DFT results

formula	space group	system	method	remark	result
CoAl (cobalt aluminide)	Pm-3m	carbon trapped by the aluminum vacancy	PBEsol on rescaled r²SCAN geometries	not checked against measurements; run without spin, though r2SCAN would give the crystal moments	log10 of the vacancies per host atom needed to trap half of the C (100 °C) -34.6; log10 of the vacancies per host atom needed to trap half of the C (400 °C) -19.5; log10 of the vacancies per host atom needed to trap half of the C (800 °C) -12.6
InP (indium phosphide)	-	Li at the In position (Li_{In}), charge state -2	r²SCAN + T-matrix	not checked against measurements; the defect's scattering is probably a little low; a weak resonance can come from the cell's size; the change in the bonds probably reaches beyond the atoms calculated	resonant phonon-scattering frequency 3.0 THz
the aqueous cleavage of the Si-O bond of Si(CH3)(OCH3)(CH2OC(O)(C(CH3)(=CH2)))-OCH3 by OH⁻	-	3 further explicit waters, etchant at 1 mol/L, associative path	ωB97M-V/C-PCM//B3LYP-D4	this method missed its lab check	Gibbs energy barrier at 25 °C (largest rise from the reactants or any minimum reached first) 55.9 kJ/mol; log10 of the Eyring rate per bond in s⁻¹ (25 °C, 1 mol/L of etchant) 3.0
aqueous cleavage of the Si-O bond of Si(OSi(OH)3)2F-OSi(OH)3 (a cluster model of SiO2) by HF with H3O⁺	-	microsolvated by 3 additional H2O, c(preassociated etchant) = 1 mol/L, associative path	r²SCAN-D4/SMD//B3LYP-D4	this method missed its lab check	Gibbs energy of the reactant complex relative to the separated reactants (25 °C) 15.9 kJ/mol; Gibbs energy of the first transition state relative to the separated reactants (Si-F forms and H transfer, 25 °C) 63.3 kJ/mol; Gibbs energy of the intermediate relative to the separated reactants (adduct, 25 °C) 52.2 kJ/mol; Gibbs energy of the product complex relative to the separated reactants (25 °C) 18.0 kJ/mol
amorphous InGaZnO4 of low density (4.75 g/cm³)	-	In atom (neighbours O at 2.05, 2.12, 2.14 and 2.26 Å; H at 1.85 Å; nearest metal Zn at 3.09 Å; 1.85 Å from the defect) at an O vacancy holding one H (charge -1; as H on metal; the missing O was bonded to 2 In and 1 Ga; nearest metals Ga at 1.9 Å, In at 2.0 Å, In at 2.2 Å, Zn at 3.3 Å and Zn at 3.4 Å)	r2SCAN meta-GGA	not checked against measurements; a learned potential made the glass; the structure isn't a minimum in HSE06; metals trap two of the electrons, and in HSE06 such forms are almost never as stable as charge +1; without the cell's charged background, about 0.2 eV higher per unit of positive charge; with the core hole its sign may differ	initial-state In 1s binding-energy shift (relative to its element's mean in the defect-free film) 0.46 eV; initial-state In 1s binding-energy shift (relative to the same atom without the defect) 0.51 eV
amorphous Si40C44H60 (SiC:H, [H] = 42 at.%)	-	one Xe atom, at the diffusion-path bottleneck for a single cell, surrounding ring of 10 Si and 10 C, nearest atom of the undisturbed glass 1.31 Å from the centre, closest gas–glass pair Xe–H at 2.27 Å	r²SCAN+rVV10	not checked against measurements; the glass is a bond-switching model	barrier to permeation (highest point of the easiest path through the glass, relative to the free gas) 3.67 eV; barrier to diffusion (highest point of the easiest path through the glass, relative to the lowest site) 4.07 eV; zero-point correction to the barrier to permeation 0.02 eV
TiN(111) surface with a full O monolayer at bulk-continuation N sites, one in three O present as O-H	-	reaction O-[C5H13O2Si]* + MoCl5 → O-MoCl4* + [C5H13O2Si]Cl at a full inhibitor layer of trimethoxy(propyl)silane (bound by Si(nPr)(OMe)3 + H* → SiC5H13O2* + CH4O; 1.8 per nm²), supercell area 1.62 nm², p_gas = 10 Pa	transition-state theory on optB88-vdW//r²SCAN+rVV10	not checked against measurements; each molecule is taken to wait as the bound ion; the adsorbed precursor is ionized, so this holds only at about one per cell; with estimated vibrations	log10 of the net rate per site in s⁻¹, ignoring competing reactions (250 °C) -8.2; log10 of the net rate per site in s⁻¹, ignoring competing reactions (400 °C) -3.7; log10 of the net rate per site in s⁻¹, ignoring competing reactions (550 °C) -2.8
amorphous phase of In-Ga-Zn-O with 1:3:2 cation stoichiometry	-	metal with a share of the trapped electrons at an O vacancy holding one H (charge -1; with two electrons trapped on metals)	HSE06 ΔSCF on r²SCAN geometries	not checked against measurements; a learned potential made the glass; most sites may ionize in a larger cell; some sites include a lasting rearrangement of the glass; most sites are probably less stable than at charge +1	scatter (1σ) of the core-level Zn 2p binding-energy shift (over 5 sites where that is Zn) 0.56 eV